DFT results

| formula | space group | case | functional | remark | result |
|---|---|---|---|---|---|
| GeCr2SiTe6 | No. 146 | - | DFT (r2SCAN) | - | net magnetization 0.60 μB per atom |
| ZrO2 | No. 137 | phosphorus-on-oxygen substitution (P(O)), on 1 of 16 sublattice sites | DFT (PBEsol) | - | lattice constant c 5.233 Å; ⟨dNN⟩ (dopant site, 2-fold coordination) 2.417 Å; atomic volume change ΔΩ/Ω0 7.018 % |
| AlInGa2S6 | R3 | Zn substituting for Ga (site 1 of 2), 1 in 6 | PBE+D3(BJ) | doubtful: it includes the strain energy of another functional's geometry | energy of substitution 1.15 eV |
| InN | - | neutral missing nitrogen atom (V(N)), 36-atom simulation cell, N-rich chemical potentials | MACE-MPA-0 (machine-learned potential) | - | E_form 1.23 eV |